Within r²SCAN+rVV10, Cu<sub>2</sub>ZrBr<sub>6</sub> (R-3, #148) is found to have a density of 4.81 g/cm³, an energy above competing phases of 33 meV/atom and a cohesive energy of 3.56 eV/atom.
Within r2SCAN, PbBiO<sub>2</sub>Br (lead bismuth oxybromide) (Amm2, #38) is found to have a density of 7.68 g/cm³ and an energy above competing phases of 59 meV/atom.
Nb<sub>4</sub>CuSi (P4/mcc, #124) was studied in r2SCAN, where its density equals 7.93 g/cm³, its energy above competing phases equals 52 meV/atom, its cohesive energy equals 6.00 eV/atom and its states at Fermi level equals 0.85 per eV per atom.
In<sub>2</sub>TeSe<sub>2</sub> (P3m1, #156) was studied in r2SCAN, where its density equals 5.55 g/cm³, its energy above competing phases equals 34 meV/atom and its cohesive energy equals 3.01 eV/atom.